With r2SCAN, we obtain for sodium thorium plutonium nitride (Na$_{2}$ThPuN$_{4}$) (space group P2/m, no. 10) a minimum Pu–N interatomic distance of 2.03 angstrom, a minimum Th–N interatomic distance of 2.35 angstrom and a minimum Na–N interatomic distance of 2.61 angstrom.
With r2SCAN, we obtain for calcium lanthanum oxide (CaLa$_{2}$O$_{4}$) (space group Fd$\bar{3}$m, no. 227) a minimum Ca–O interatomic distance of 2.37 angstrom and a minimum La–O interatomic distance of 2.44 angstrom.
With r2SCAN, we obtain for Sc4ZnGa3 (space group R-3m) a minimum Sc–Ga interatomic distance of 2.83 angstrom and a minimum Sc–Zn interatomic distance of 2.89 angstrom.
Calculations on Y13Mg2 (space group P-1) with r2SCAN yield a minimum Y–Mg interatomic distance of 3.23 angstrom and a NN Y–Y separation of 3.39 angstrom.
Calculations on La$_{6}$IrAg$_{2}$ intermetallic (space group P2$_{1}$/c, no. 14) with r2SCAN yield a minimum La–Ir interatomic distance of 2.81 angstrom and a minimum La–Ag interatomic distance of 3.13 angstrom.
Calculations on calcium actinium silicide (CaAc$_{2}$Si$_{2}$) (space group P4/mbm, no. 127) with r2SCAN yield a NN Si–Si separation of 2.45 angstrom, a minimum Ca–Si interatomic distance of 3.25 angstrom and a minimum Ac–Si interatomic distance of 3.35 angstrom.
With r2SCAN+U+rVV10, we obtain for Co3TeO8 (space group C2/c) a minimum Co–O interatomic distance of 1.84 angstrom and a minimum Te–O interatomic distance of 1.93 angstrom.
Calculations on iron palladium selenide (FePd$_{2}$Se$_{6}$) (space group C2/m, no. 12) with r2SCAN+rVV10 yield a minimum Fe–Se interatomic distance of 2.42 angstrom and a minimum Pd–Se interatomic distance of 2.50 angstrom.
With r2SCAN, we obtain for Nb9Te8 (space group P1) a NN Nb–Nb separation of 2.66 angstrom and a minimum Nb–Te interatomic distance of 2.76 angstrom.
With r2SCAN, we obtain for titanium tantalum indium carbide (TiTaInC) (space group P$\bar{3}$m1, no. 164) a minimum Ti–C interatomic distance of 2.12 angstrom, a minimum Ta–C interatomic distance of 2.18 angstrom and a minimum Ti–In interatomic distance of 3.00 angstrom.
Calculations on LiNiO$_{2}$ (lithium nickel oxide) (space group P2$_{1}$/c, no. 14) with r2SCAN+U yield a minimum Ni–O interatomic distance of 1.90 angstrom and a minimum Li–O interatomic distance of 2.02 angstrom.
With r2SCAN+U, we obtain for Fe3(PO4)2(OH)2 (space group P21/c) a minimum H–O interatomic distance of 0.98 angstrom, a minimum P–O interatomic distance of 1.52 angstrom and a minimum Fe–O interatomic distance of 1.93 angstrom.
Calculations on PtLa$_{4}$SeS$_{2}$ (space group P2/m, no. 10) with r2SCAN+rVV10 yield a minimum La–S interatomic distance of 2.92 angstrom, a minimum La–Pt interatomic distance of 2.93 angstrom and a minimum La–Se interatomic distance of 3.02 angstrom.
With r2SCAN, we obtain for CaMg$_{2}$Ga intermetallic (space group P4/nmm, no. 129) a minimum Mg–Ga interatomic distance of 2.82 angstrom and a minimum Ca–Ga interatomic distance of 3.14 angstrom.
With r2SCAN, we obtain for AgSbAsO$_{6}$ (space group C2/c, no. 15) a minimum As–O interatomic distance of 1.81 angstrom, a minimum Sb–O interatomic distance of 1.96 angstrom and a minimum Ag–O interatomic distance of 2.17 angstrom.
With r2SCAN, we obtain for Y2RuSi (space group Amm2) a minimum Ru–Si interatomic distance of 2.43 angstrom, a minimum Y–Ru interatomic distance of 2.92 angstrom and a minimum Y–Si interatomic distance of 2.99 angstrom.
With r2SCAN+rVV10, we obtain for C4H2KN5O6 (space group P21/c) a minimum K–O interatomic distance of 2.68 angstrom.
With r2SCAN, we obtain for HfO$_{2}$ (hafnium oxide) (space group Pbca, no. 61) a minimum Hf–O interatomic distance of 2.05 angstrom.
Calculations on magnesium platinum phosphide (MgPt$_{5}$P) (space group P4/mmm, no. 123) with r2SCAN yield a minimum Pt–P interatomic distance of 2.43 angstrom and a minimum Mg–Pt interatomic distance of 2.76 angstrom.
With r2SCAN+U, we obtain for zinc nickel protactinium oxide (Zn$_{2}$NiPaO$_{6}$) (space group C2/c, no. 15) a minimum Ni–O interatomic distance of 1.90 angstrom, a minimum Zn–O interatomic distance of 1.92 angstrom and a minimum Pa–O interatomic distance of 2.13 angstrom.
With r2SCAN, we obtain for lanthanum technetium oxide (La$_{2}$TcO$_{5}$) (space group I4/m, no. 87) a minimum Tc–O interatomic distance of 1.92 angstrom and a minimum La–O interatomic distance of 2.41 angstrom.
With r2SCAN+rVV10, we obtain for potassium scandium gallium bromide (K$_{2}$ScGaBr$_{6}$) (space group R$\bar{3}$, no. 148) a minimum Sc–Br interatomic distance of 2.65 angstrom, a minimum Ga–Br interatomic distance of 3.02 angstrom and a minimum K–Br interatomic distance of 3.26 angstrom.
Calculations on CuKSeBr$_{6}$ (space group C2, no. 5) with r2SCAN+rVV10 yield a minimum Cu–Br interatomic distance of 2.37 angstrom, a minimum Se–Br interatomic distance of 2.55 angstrom and a minimum K–Br interatomic distance of 3.21 angstrom.
With r2SCAN+rVV10, we obtain for rubidium potassium magnesium chloride (Rb$_{3}$KMg$_{2}$Cl$_{8}$) (space group P$\bar{3}$m1, no. 164) a minimum Mg–Cl interatomic distance of 2.27 angstrom, a minimum K–Cl interatomic distance of 2.91 angstrom and a minimum Rb–Cl interatomic distance of 3.09 angstrom.
Calculations on lithium manganese rhodium oxide (Li$_{4}$MnRhO$_{6}$) (space group C2, no. 5) with r2SCAN+U yield a minimum Mn–O interatomic distance of 1.90 angstrom, a minimum Rh–O interatomic distance of 1.95 angstrom and a minimum Li–O interatomic distance of 2.04 angstrom.
With r2SCAN+rVV10, we obtain for rubidium cerium telluride (Rb$_{2}$Ce$_{2}$Te$_{5}$) (space group Cmce, no. 64) a minimum Ce–Te interatomic distance of 3.10 angstrom and a minimum Rb–Te interatomic distance of 3.62 angstrom.
With r2SCAN, we obtain for orthorhombic AlPdDy a minimum Pd–Al interatomic distance of 2.58 angstrom and a minimum Dy–Pd interatomic distance of 2.82 angstrom.
Calculations on C$_{15}$H$_{14}$BrNO$_{3}$ (space group P$\bar{1}$, no. 2) with r2SCAN+rVV10 yield a minimum C–H interatomic distance of 1.08 angstrom, a minimum C–N interatomic distance of 1.15 angstrom, a minimum C–O interatomic distance of 1.35 angstrom, a NN C–C separation of 1.37 angstrom and a minimum C–Br interatomic distance of 1.90 angstrom.
Calculations on cobalt scandium iridium oxide (CoSc$_{2}$IrO$_{8}$) (space group Cmmm, no. 65) with r2SCAN+U yield a minimum Co–O interatomic distance of 1.82 angstrom, a minimum Ir–O interatomic distance of 1.88 angstrom and a minimum Sc–O interatomic distance of 2.06 angstrom.
Calculations on Ba4CrSn3O12 (space group Im-3m) with r2SCAN+U yield a minimum Cr–O interatomic distance of 1.97 angstrom, a minimum Sn–O interatomic distance of 2.04 angstrom and a minimum Ba–O interatomic distance of 2.89 angstrom.
With r2SCAN, we obtain for hafnium titanium phosphide (Hf$_{2}$TiP$_{2}$) (space group P4/mbm, no. 127) a minimum Hf–P interatomic distance of 2.59 angstrom and a minimum Ti–P interatomic distance of 2.59 angstrom.
Calculations on LaY2In9 (space group P4/mmm) with r2SCAN yield a NN In–In separation of 3.25 angstrom, a minimum Y–In interatomic distance of 3.25 angstrom and a minimum La–In interatomic distance of 3.30 angstrom.